Formula; Symmetry; Case; Method; Remark; Result
Pt3PdSe8; R-3m; atomically thin sheet, 2 monolayers; HSE06+D3(BJ); -; electron affinity 4.9 eV
Ti2Ru; Cmcm; Ti(Ru)^{×}, supercell of 36 atoms, under titanium-rich conditions; r2SCAN; -; formation energy 0.5 eV
HfV2O6; C2/m; Al substituting for V, 1 in 6; EV93; -; calculated gap between filled and empty levels 0.409 eV
AuCu3Al2; I41/amd; (001) face, 11.5 Å thin film; HSE12s; -; calculated band gap 0.0 eV
MgBe3Cd2Se6; P1; -; PBEsol; -; calculated band gap 2.0 eV
Sr2Sn2Bi; Cmmm; (110) surface, 8.7 Å film; r2SCAN+SOC; doubtful: it includes the strain energy of another functional's geometry; surface energy 0.6 J/m2
PdRh4Pt3Ag4; Cm; -; HSE06; -; volume 15 Å³/atom
Ca2Pd6Sb; C2/m; -; HSE06; -; density of states within about 0.2 eV of the Fermi level 0.376 states/eV per atom
Ti2Co2Pd; P4/mbm; (100) face, 6.7 Å thin film; PBEsol; -; surface energy 2.4 J/m2
SrCa2Au3; P4/mmm; (110) face, 12.9 Å thin film; r2SCAN; -; work function 2.8 eV
C54 TiSi2; -; -; r2SCAN-L; -; density of states within about 0.4 eV of the Fermi level 0.370 states/eV per atom
La2Au4CuGa3; P-4m2; -; HSE06; -; formation energy -0.7 eV/atom